Computed values

1. clean (101) surface of anatase TiO₂, ligand transfer O* + SO2Cl2 → O-SO2Cl* + Cl*, which hands Cl to a top Ti atom (originally bonded to 5 O), surface unit cell of 1.55 nm²: RPBE//r2SCAN+rVV10 (remark: not checked against measurements) E_ads before reaction (negative = bound) 0.18 eV, reaction energy relative to the separated reactants -0.22 eV, minimum ΔE_rxn over the sites sampled (separated reactants → product) -0.39 eV
2. atomic Cl adsorbed on fluorinated bixbyite In2O3(111), with 3.4 bridging F per nm², surface coverage 0.56 /nm²: r2SCAN+rVV10 (remark: the gap nearly closes, so it's sensitive to the cell and method) Q_Bader(adsorbate), net -0.66 e, vacuum-level change caused by the adsorbate 0.16 eV, size of the Hirshfeld-partitioned spin moment on the adsorbed species 0.00 Bohr magnetons
3. the reaction C2H6* → C2H5* + H* on Ru(10-15): RPBE//rev-vdW-DF2 apparent activation barrier, referenced to the gas-phase reactant 0.80 eV
4. perovskite-type SrTiO₃ with 2 Al on the Ti sublattice and 1 vacancy on the O sublattice per 8 formula units, lowest arrangement found, stress-free, space group Amm2, pseudocubic axes a ≤ b ≤ c: DFT (PBEsol) (remark: the same calculation in r2SCAN+rVV10 missed its lab check; the cell is polar, so this may be a frozen ferroelectric's response; omits the quantum motion that keeps real SrTiO3 non-polar) ω_soft (E ∥ a) 137 cm-1, soft-mode frequency along the b axis 137 cm-1, frequency of the soft mode polarized along c 24 cm-1, Δε_soft/ε_ion along a 0.24, soft-mode fraction of the ionic dielectric constant along b 0.24, soft-mode fraction of the ionic dielectric constant along c 0.99
5. monoclinic ZrO2 [P21/c], interstitial O, charge +1, spin 1/2, about C1 symmetry, nucleus: O with 1 O at 1.36 Å and 3 Zr at 2.19 to 2.79 Å, part of the defect and with the most spin: r2SCAN on HSE06 geometries (remark: this charge is never the stable one; in a test radical the isotropic part was over 25% off the all-electron value) ¹⁷O isotropic hyperfine coupling constant -68.0 MHz, A_dip(¹⁷O) (A∥ = A_iso + 2A_dip) -93.7 MHz
6. YNi4B [P6/mmm], r2SCAN structure: PBEsol + Boltzmann transport with a constant mean free path (remark: not checked against measurements) transverse Lorentz-force magnetoresistance Δρ/ρ (mean over three axes, B × MFP = 100 T nm) 3.0 %, transverse Lorentz-force magnetoresistance Δρ/ρ (mean over three axes, B × MFP = 1000 T nm) 58 %, longitudinal orbital MR (three-axis average, field × mean free path = 100 T nm) 1.6 %, longitudinal orbital MR (three-axis average, field × mean free path = 1000 T nm) 28 %
7. α-cristobalite SiO₂(101) with single silanols (one OH per surface Si) at 4.9 per nm², reaction O-SiH2(NEt2)* + H2O → O-SiH2(OH)* + HNEt2 (co-reactant's ligand exchange; following O-H* + SiH2(NEt2)2 → O-SiH2(NEt2)* + HNEt2; the grafted Si is bonded to one O of the surface), surface cell area 1.63 nm²: r2SCAN+rVV10 new Si-O bond length in the product 1.66 Å, new H-O bond length in the product 0.96 Å
8. InAs (F-43m) with Si on 3.7% of the As sites (6.6×10²⁰ cm⁻³), periodic array of neutral dopants, at the undoped r2SCAN+rVV10 lattice, no spin-orbit coupling: LAK on r2SCAN geometries (remark: not checked against measurements) E_VBM − E_F of the pure host at equal hole concentration with a homogeneous compensating background charge 0.195 eV
9. Si(111), with one H on each top Si atom, etch step (*Si)SiI3 + HCl(g) → *SiH + SiI3Cl(g) (HCl breaking the last Si-Si back bond), 1.15 nm² cell: RPBE//r2SCAN+rVV10 (remark: r2SCAN+rVV10 missed its lab check on barriers; a lower path may exist) E_a (from the adsorbed state) 2.32 eV, energy of the transition state with respect to the infinitely separated reactants 2.37 eV, backward activation energy E_a,b (adsorbed products as reference) 3.35 eV, max(E_later − E_earlier) over all pairs of states on the reaction pathway, desorption included 2.37 eV
10. gaseous GaMe2(hfac)⁻, doublet, anion of: (hexafluoroacetylacetonato)dimethylgallium: ωB97X-D3(BJ) Hirshfeld charge on Ga 0.53 e, Hirshfeld group charge of each methyl ligand -0.25 e, Hirshfeld charge on the hexafluoroacetylacetonato ligand -1.03 e, unpaired spin population on gallium from Hirshfeld analysis 0.01, Hirshfeld spin population per CH3 ligand 0, Hirshfeld spin population on the hexafluoroacetylacetonato ligand 0.98
11. gas-phase ligand exchange Ti(N(CH3)2)4 + SiH2Cl2 → Ti(N(CH3)2)3Cl + SiH2ClN(CH3)2: ωB97M-V//ωB97X-D3(BJ) (remark: not checked against measurements) Δ_rH(298 K) -87.4 kJ/mol, reaction Gibbs energy Δ_rG at 100 °C and 1 bar -88.4 kJ/mol, reaction Gibbs energy Δ_rG at 200 °C and 1 bar -88.9 kJ/mol, reaction Gibbs energy Δ_rG at 300 °C and 1 bar -89.5 kJ/mol, reaction Gibbs energy Δ_rG at 400 °C and 1 bar -90.0 kJ/mol
12. substitutional C (on Si) at the (101) twin interface in Strukturbericht C54 TiSi₂, solute loading 1.24 atoms nm⁻², a the shortest axis, c the longest: DFT (PBEsol) (remark: not checked against measurements) most-stable-site segregation energy, bulk TiSi₂ same-site reference, negative when bound -1.52 eV
13. La,Al-codoped polar orthorhombic (Pca2_1) ZrO₂ with La on 3.12% and Al on 3.12% of the cation sites and compensating vacancies on 1.56% of the O sites, zero external stress, random alloy modelled by one Zr₃₀LaAlO₆₃ SQS: HSE06 hybrid DFT mean static relative permittivity at constant strain 25.2, long-axis (a) static dielectric constant, strain-clamped 22.1, ε_22(0), electronic plus ionic, at fixed strain 25.8, static dielectric tensor component ε_33 at fixed strain, with 3 along the polar axis c 27.6
14. amorphous form of InGaZnO₄, In atom (bonded to 6 O at 2.07 to 2.28 Å), quenched structure 6, no defects: LAK on r2SCAN geometries (remark: such values missed their lab check, which had only other elements; a learned potential made the glass) ¹¹⁵In quadrupolar coupling constant C_Q 178 MHz
15. CH adsorbed on Si-terminated Mo3Si(110): optB88-vdW//rev-vdW-DF2 (remark: the same calculation in rev-vdW-DF2 missed its lab check) formation energy referenced to gas-phase CH₄ and H₂ 1.32 eV
16. InP [F4̄3m], under uniaxial tension along [211], all other stress components relaxed: DFT (PBEsol) true stress σ at a tensile strain of 1% 0.88 GPa, true stress σ at a tensile strain of 2.5% 2.18 GPa, true stress σ at a tensile strain of 5% 4.33 GPa, true stress σ at a tensile strain of 7.5% 6.36 GPa, true stress σ at a tensile strain of 10% 8.24 GPa, true stress σ at a tensile strain of 12.5% 9.88 GPa